Formula; Symmetry; System; Functional; Remark; Result
amorphous In-Zn oxide (In:Zn = 2:1); -; In atom (bonded to 5 O at 2.06 to 2.24 Å), defect-free, quenched sample 4; LAK on r²SCAN geometries; "such values missed their lab check, which had only other elements; a learned potential made the glass"; ¹¹⁵In C_Q 344 MHz
amorphous indium-zinc oxide (1:2 In:Zn); -; "In atom (bonded to 5 O; 3.38 Å from the defect) at an O vacancy with one H 2.5 Å away (charge -1; as H on metal; the missing O was bonded to 1 In and 3 Zn; the metals nearest to the vacant site are In at 1.6 Å, Zn at 1.8 Å, Zn at 1.8 Å, Zn at 2.1 Å and In at 3.4 Å)"; LAK on r²SCAN geometries; "such values missed their lab check, which had only other elements; a learned potential made the glass; it may ionize in a larger cell; metals trap two of the electrons, and in HSE06 such forms are almost never as stable as charge +1"; ¹¹⁵In C_Q -265 MHz
bare MgO(100); -; Zr atom (bonded to 4 N, and to O of the surface) of intact adsorbed Zr(NMe2)4, coverage 0.71 per nm²; HSE06 ΔSCF on r²SCAN+rVV10 geometries; "its lab check passed, but had no case like this; its calibration, in a metal, may not carry over; less sure for a transition metal in a compound"; Zr 3d5/2 BE (vs. E_vac of the adsorbate-free surface, one-point calibration to experiment) 185.09 eV
the aqueous cleavage of the In-O bond of In(OH)F(H2O)-OIn(OH)2(H2O) (a cluster model of In2O3) by HF; -; 3 further explicit waters, etchant at 1 mol/L, a path on which the metal first binds the new group; PBE0-D3(BJ)/SMD//B3LYP-D4; "this method missed its lab check; the change with temperature is unreliable; the metal has fewer neighbors than in many solids, so may react far more easily than its film; the metal may hold too few waters; ωB97M-V's barriers on metals are below measured ones; forms with a further bridge, which can be much lower, were left out"; log10 of the Eyring rate constant per bond (s⁻¹) at 80 °C and 1 M etchant 6.6
OH-terminated α-cristobalite SiO₂(101) with 4.9 single Si-OH groups per nm²; -; "band of the Si-O stretch of OH bonded to Si (mixed with the motion of the slab's own bonds; bend of OH bonded to Si; the higher in wavenumber of 2 such; 2 modes per cell) at the reacting site after the step O-H* + SiMe2(NMe2)2 → O-SiMe2(NMe2)* + HNMe2, cell area 1.6 nm²"; rev-vdW-DF2; the product may have lower forms; mean bond length ⟨r⟩ of the stretching bonds 1.632 angstrom
reaction RuCp2* → Ru(cyclo[CCHCHCHCH])(Cp)* + H* on Ru(10-15) precovered with 8.9 O per nm²; -; surface cell area 1.69 nm²; RPBE//rev-vdW-DF2; "the layer has a lower arrangement that the search missed; the layer rearranges into a higher form than its reference, and a lower one may exist; the search may have missed a lower arrangement of the layer"; transition-state energy referenced to the vapor-phase reactant 2.05 eV
silicon; -; N_Si-B_Si complex, spin magnetic moments of 0 and 1 μB in charge states 0 and -1, respectively; DFT (r2SCAN); such values missed their lab check; "reorganization energy in charge state 0, from the optimized geometry of charge state -1 0.06 eV; mean number of phonons emitted (Huang–Rhys factor) on relaxing in charge state 0 from the charge -1 geometry 1.8; effective phonon energy ħΩ in charge state 0, along the 0/-1 configuration coordinate 35 meV; reorganization energy in charge state -1, from the optimized geometry of charge state 0 0.05 eV; mean number of phonons emitted (Huang–Rhys factor) on relaxing in charge state -1 from the charge 0 geometry 1.6; effective phonon energy ħΩ in charge state -1, along the 0/-1 configuration coordinate 32 meV"
Mg3CdTe4; P-43m; Bi on Te's site, an ordered alloy; DD-RSH-CAM; "spin-orbit coupling matters here, and is left out; this method missed its lab check"; "E(+3/+2) - E_VBM 0.41 eV; E_CBM - E(+3/+2) 2.94 eV; E(0/-1) - E_VBM 1.43 eV; E_CBM - E(0/-1) 1.93 eV"
gallium nitride; -; Moᵢ center, charge +3, spin 3/2, about Cs symmetry, nucleus: Ga with 4 N at 1.93 to 2.00 Å, 3.68 Å from the atom with the most spin, mean of 2 alike; DD-PBE0 on HSE06 geometries; -; "C_Q(⁶⁹Ga) 15.5 MHz; net unpaired spin inside the atomic Voronoi polyhedron 0.009 electrons"
the reaction PtO(Cp)* → PtO* + (Cp)* on Pt(111); -; -; harmonic transition-state theory on r²SCAN+rVV10//rev-vdW-DF2; "the same calculation in rev-vdW-DF2 missed its lab check on barriers; an adsorbate's ring lies on the surface, and has nearly left its metal"; "log₁₀ of the forward rate constant k_f (s⁻¹) at 200 °C 6.2; log₁₀ of the forward rate constant k_f (s⁻¹) at 300 °C 7.5; log₁₀ of the forward rate constant k_f (s⁻¹) at 400 °C 8.4"
isolated Re adatom on Cu(111); -; -; transition-state theory on RPBE with r²SCAN+rVV10's prefactor; "the same calculation in r2SCAN+rVV10 missed its lab check on barriers; only a scale, as the barrier is under 3 kT"; "jump rate per path along the easiest diffusion direction at 25 °C 6.2e+11 s⁻¹; jump rate per path along the easiest diffusion direction at 100 °C 7.1e+11 s⁻¹; jump rate per path along the easiest diffusion direction at 250 °C 8.2e+11 s⁻¹; jump rate per path along the easiest diffusion direction at 400 °C 8.9e+11 s⁻¹"
zinc-blende GaAs; F-43m; Te on As's site next to Zn on Ga's site, charge 0, atom: As with 1 Zn at 2.41 Å and 3 Ga at 2.43 Å, 2.4 Å from the defect; PBEsol ΔSCF on r²SCAN geometries; "such values missed their lab check; one k-point can split like atoms by about 0.3 eV"; As 3d core-level shift relative to the perfect crystal -0.23 eV
4H-silicon carbide; P6₃mc; native C interstitial next to a vanadium-on-Si substitution, 4H polytype, charge +1, spin 1, on the quasi-cubic site of Si, about C3v symmetry, nucleus: C with 4 Si at 1.85 to 1.89 Å, 3.89 Å from the atom with the most spin, mean of 6 alike; r²SCAN on HSE06 geometries; the ground state is unsure; net unpaired spin inside the atomic Voronoi polyhedron 0.013 electrons
first transition state in the aqueous cleavage of the Si-C bond of SiF3-CH2OH (a cluster model of a low-k film, as made or after a plasma) by HF; -; "3 further explicit waters, etchant at 1 mol/L, associative path; at this point: Si-F forms and 2 H transfers"; B3LYP-D4/C-PCM; -; "length of the Si–C bond to the leaving group 1.866 angstrom; unsigned wavenumber of the imaginary mode 99 1/cm; Si···F distance for the bond being formed 2.498 angstrom; angle between the forming bond and the leaving-group bond 80 °"
amorphous oxide with a metal composition of In:Ga:Zn = 1:1:4; -; "Zn atom (bonded to 4 O; 2.85 Å from the defect) at an O vacancy (charge 0; the missing O was bonded to 1 In and 2 Zn; nearest metals Zn at 1.6 Å, Zn at 1.7 Å, In at 1.8 Å, Zn at 2.8 Å and In at 3.0 Å)"; DFT (r2SCAN); "such values missed their lab check; a learned potential made the glass"; "⁶⁷Zn C_Q -15.2 MHz; asymmetry parameter η of the electric field gradient tensor 0.60"
Ti diffusion along the coincidence interface of Mo(001) with TiN(001); -; 8:9 surface unit cells, twist angle 45°, in-plane strain in TiN of -0.7% and -0.7%; DFT (r2SCAN); "this method missed its lab check; an idealized interface"; "Q ∥ [010] (incl. any defect formation) 2.37 eV; Q ∥ [1̄00] (incl. any defect formation) 2.37 eV; activation energy in the easiest direction minus the bulk value -2.19 eV; effective boundary activation energy with segregation, Q_gb + E_seg, minus the bulk activation energy (lowest-Q direction) -2.44 eV"